Simulation summary

With DFT (r2SCAN), we obtain for VFe₃Ga (Cmcm, orthorhombic) an E_f of -0.13 eV per atom.

With DFT (r2SCAN), we obtain for NbW₂MoB₄ (Amm2, orthorhombic) an avg. Bader vol. (Nb) of 11.6 Å³, an avg. Bader vol. (W) of 13.5 Å³, an avg. Bader vol. (Mo) of 12.6 Å³ and an avg. Bader vol. (B) of 8.3 Å³.

With DFT (r2SCAN), we obtain for ScTi₂Zn₆ (P6/mmm, hexagonal) an average volume per atom of 15.6 Å^3/atom.

With DFT (r2SCAN), we obtain for Y₅Ag₄Zn (P4/mmm, tetragonal) an avg. Bader vol. (Y) of 17.3 Å³, an avg. Bader vol. (Ag) of 30.4 Å³ and an avg. Bader vol. (Zn) of 27.8 Å³.

Calculations on KLi₄NbO₅ (P1̄, triclinic) with DFT (r2SCAN) yield a compression modulus of 76 GPa.

Calculations on NaPbInCl₆ (P3̄1c, trigonal) with r2SCAN+rVV10 yield a nearest-neighbour In–Cl distance of 2.53 Å, a nearest-neighbour Na–Cl distance of 2.73 Å and a nearest-neighbour Pb–Cl distance of 2.89 Å.

With DFT (r2SCAN), we obtain for Ba2Zn3Ga5 (P-4m2) a DOS at EF of 0.40 per eV per atom.

Calculations on Hf₂ON₂ (C2/m, monoclinic) with r2SCAN shifted to the HSE06 gap yield a photon energy hν at the 1 per micron onset of direct absorption of 3.40 eV, a computed absorption edge offset above Eg of 0.29 eV, a photon energy hν at the 10 per micron onset of direct absorption of 4.09 eV, a direct contribution to the absorption coefficient at 589 nm of 0.00 per μm and an ideal solar cell efficiency for a 0.5 μm thick absorber with direct absorption only of 1.5 %.

With DFT (r2SCAN), we obtain for TiTaCrCo (F4̄3m, cubic) a nearest-neighbour Ta–Cr distance of 2.62 Å, a nearest-neighbour Ti–Co distance of 2.62 Å and a nearest-neighbour Ti–Cr distance of 2.62 Å.

With r2SCAN+rVV10, we obtain for V4SiSe4 (Pbam) a minimum Si–Si interatomic distance of 2.21 Å, a nearest-neighbour V–Si distance of 2.43 Å and a nearest-neighbour V–Se distance of 2.49 Å.

Calculations on BaSn₂Bi (Cmcm, orthorhombic) with r2SCAN+rVV10 yield a CIELAB lightness L* of 85, a CIELAB a* of 0.00, a CIELAB b* (+ yellow, − blue) of 8 and a chroma (C*ab) of 8.

Calculations on Co₅SiB₂ (I4/mcm, tetragonal) with DFT (r2SCAN) yield a main component Vzz of the EFG tensor at Si of 0.84 ×10²¹ V/m², a ηQ(Si) of 0.00, a main component Vzz of the EFG tensor at B of 0.30 ×10²¹ V/m², a ηQ(B) of 0.32, a magnitude of e²qQ/h at the B site of 0.296 MHz and a highest B NQR frequency of 0.151 MHz.